Simulation summary

r2SCAN+rVV10 run on C8H4CuN2O4 (Pnma, no. 62) (remark: without LO-TO splitting) finished: highest phonon wavenumber at q = 0 (without LO–TO splitting) = 3273 cm-1
r²SCAN run on Bi4Ti3O12 (Cc) finished: square root of the per-axis mean-square displacement (MSD) of Bi at 298 K = 0.097 Å, square root of the per-axis mean-square displacement (MSD) of Ti at 298 K = 0.075 Å, square root of the per-axis mean-square displacement (MSD) of O at 298 K = 0.098 Å
r2SCAN and r2SCAN+rVV10 run on In2TeSe (P-6m2, no. 187) finished: static εr = 10.8
r²SCAN run on ErCu3O2(SeO3)2Cl (Pmmn) finished: averaged Er self-IFC = 172 N/m, averaged Cu self-IFC = 216 N/m, averaged Se self-IFC = 529 N/m, averaged Cl self-IFC = 22 N/m, averaged O self-IFC = 237 N/m
r²SCAN run on SrZnZr2N4 (Cmcm) finished: averaged Sr self-IFC = 122 N/m, averaged Zn self-IFC = 231 N/m, averaged Zr self-IFC = 243 N/m, averaged N self-IFC = 196 N/m
r²SCAN run on Ru2SbAs3 (Pm, no. 6) finished: clamped-ion dielectric permittivity ε(∞) = 20.9, vibrational part of the static dielectric constant = 13.1, refr. index = 4.57, n_max − n_min = 0.815, optical reflectivity at photon energies below Eg = 0.411, electronic contribution to the polarizability = 22.5 Å³ per formula unit
r2SCAN+rVV10 run on AgIn3Sb2Te2 (P-4m2, no. 115) finished: square root of the per-axis mean-square displacement (MSD) of Ag at 0 K = 0.055 Å, square root of the per-axis mean-square displacement (MSD) of In at 0 K = 0.044 Å, square root of the per-axis mean-square displacement (MSD) of Sb at 0 K = 0.041 Å, square root of the per-axis mean-square displacement (MSD) of Te at 0 K = 0.043 Å
r²SCAN run on YGeF7 (P21/c, no. 14) finished: electron Fröhlich coupling constant = 4.49, polaronic binding energy of a conduction electron = 260 meV, polaron mass for electrons = 2.6 mₑ, average longitudinal optical (LO) phonon energy = 54 meV
r²SCAN run on europium ruthenium arsenide EuRu2As2 (I4/mmm, no. 139) finished: first moment of the normalized europium partial phonon density of states = 80 cm-1, first moment of the normalized ruthenium partial phonon density of states = 177 cm-1, first moment of the normalized arsenic partial phonon density of states = 197 cm-1
r²SCAN run on Li4P2O7 (P-1) (remark: without LO-TO splitting) finished: highest phonon wavenumber at q = 0 (without LO–TO splitting) = 1196 cm-1
r²SCAN run on LaCoSeO6 (P312, no. 149) finished: ordinary refractive index = 2.247, refractive index for light polarized along the c axis = 2.030
r2SCAN+rVV10 run on CsFe2Se3 (Cmcm) finished: square root of the per-axis mean-square displacement (MSD) of Cs at 0 K = 0.049 Å, square root of the per-axis mean-square displacement (MSD) of Fe at 0 K = 0.047 Å, square root of the per-axis mean-square displacement (MSD) of Se at 0 K = 0.048 Å